Simulation summary

Formula & Case & Method & Remark & Ga 1s XPS binding energy shift (initial-state approximation) referenced to the mean of all Ga sites in the defect-free film [eV] & Initial-state gallium 1s core-electron binding energy minus that of the same atom without the defect [eV] \\
\hline
amorphous-phase InGaZnO$_4$ & Ga atom (bonded to 4 O; 3.60 Å from the defect) at an O vacancy (charge +2; the missing O was bonded to 1 Ga and 2 Zn; nearest metals Zn at 2.6 Å, Zn at 2.8 Å, Zn at 2.9 Å, Ga at 2.9 Å and Ga at 3.5 Å) & DFT (r2SCAN) & not checked against measurements; a learned potential made the glass; without the cell's charged background, about 0.2 eV higher per unit of positive charge; with the core hole its sign may differ & 0.03 & -0.13 \\